reaction 2 Al(CH3CH(CH2)CH3)3(g) + 1/2 [Cu(iPr-amd)]2(g) → CuAl(s) + Al(CH3CH(CH2)CH3)2(iPr-amd)(g) + 4 CH3C(CH2)CH3(g) + 2 H2(g), iPr-amd: N,N'-diisopropylacetamidinate by ωB97M(2) with measured sublimation enthalpies and rev-vdW-DF2's formation energy of the solid (remark: the same calculation in ωB97M-V missed its lab check) → reaction enthalpy ΔH at T = 298 K 0.55 eV
an O vacancy near the interface of orthorhombic Hf0.5Zr0.5O2(100) on amorphous Al2O3, 3.9 Å into the amorphous Al2O3 from interface 2, at a site bonded to 3 Al by TASK (remark: one site in one model; a nearby site is lower; a lower state of another sort isn't counted; includes a wider rearrangement of the stack; not converged with the cell's size; a lower structure may be missing; the same calculation in HSE06 missed its lab check) → (+2/0) charge transition level above the VBM of orthorhombic Hf0.5Zr0.5O2 3.64 eV
reversible dissociation of C4H6O5(aq) to C4H5O5⁻(aq) and H⁺(aq), ligand, in any protonation state: L-malate by ωB97M-V/SMD//B3LYP-D4 with no outer waters and a literature proton hydration energy (remark: this method missed its lab check; the method's mean absolute error on like measurements is 3.0 log units) → dissociation constant (pKa, 25 °C) 3.3, Δ_rG° at 25 °C 18.8 kJ mol⁻¹
polar Pca2₁ phase of Hf0.5Zr0.5O2 doped with N on 3.12% of anion sites and compensated by vacancies on 1.56% of O sites, (111) film at -2% biaxial strain, one quasi-random Hf16Zr16O61N2 cell by r2SCAN+rVV10 → ρ 8.385 g/cm3, effective polar optical phonon frequency 322 1/cm
ordered Hf0.5Zr0.5O2 (Pc), N–Ti complex (N_O–Ti_Hf), polar orthorhombic phase, Hf and Zr in alternate (001) planes, charge +1, on the O site with 2 Hf at 2.04 to 2.14 Å and 1 Zr at 2.17 Å by DFT-r2SCAN (remark: such values missed their lab check) → initial-state O 1s core-level binding energy shift relative to the pristine crystal for an atom 1.4 Å from the defect center 2.20 eV, initial-state O 1s core-level binding energy shift relative to the pristine crystal for an atom 2.1 Å from the defect center 0.34 eV, initial-state O 1s core-level binding energy shift relative to the pristine crystal for an atom 2.2 Å from the defect center 0.01 eV, initial-state O 1s core-level binding energy shift relative to the pristine crystal for an atom 2.5 Å from the defect center 0.39 eV, initial-state O 1s core-level binding energy shift relative to the pristine crystal for an atom 2.8 Å from the defect center 0.16 eV, initial-state O 1s core-level binding energy shift relative to the pristine crystal for an atom 3.0 Å from the defect center 0.28 eV
the reaction Hf(NH2)(HF)F3* → Hf(NH2)F3* + HF* on Hf/N-terminated HfN(100) by r2SCAN+rVV10//rev-vdW-DF2 (remark: the same calculation in rev-vdW-DF2 missed its lab check; freeing the products takes more than this barrier; a reactant or product has no intact minimum) → activation barrier relative to the adsorbed reactant 0.34 eV
amorphous Ga-Zn oxide (Ga:Zn = 5:1), O atom (bonded to 2 Ga and 1 Zn; 3.90 Å from the defect) at an O vacancy holding two H (charge +2; as one H on metal and a hydroxyl; the missing O was bonded to 2 Ga and 1 Zn; nearest metals Ga at 1.8 Å, Ga at 2.1 Å, Zn at 2.5 Å, Ga at 2.9 Å and Ga at 3.1 Å) by HSE06 on r2SCAN geometries (remark: such values missed their lab check; a learned potential made the glass) → ¹⁷O quadrupolar coupling constant C_Q 5.58 MHz
a shorted capacitor of tetragonal (P4mm) KNbO3 (001) between Rh-ended RhAl(001) electrodes, 16 cation planes thick, ending in NbO2 below and KO above, CsCl-type RhAl strained to fit the film, abrupt single-domain model, polarized toward the top interface, reached by spontaneous reversal from the opposite polarity by r2SCAN+rVV10 (remark: not checked against measurements; the electrode is strained by up to 5.6%; sensitive to the k-mesh; carriers spilled into the film in r2SCAN+rVV10, so barriers and fields reflect a pinned band edge, not the interface) → through-thickness electric field in the film (positive along P, negative against it) -0.7 MV/cm